First-principles data

With r²SCAN, we obtain for Mn3GaSiTe6 [#159] (remark: the magnetic order is undecided) a maximum on-site magnetic moment of 4.37 μB, a net magnetization of 0.00 T, an abs(P(E_F)) of 0.00 % and a magnetic energy difference ΔE = E_other − E_FM (lowest-energy other order) of -3 meV per magnetic atom.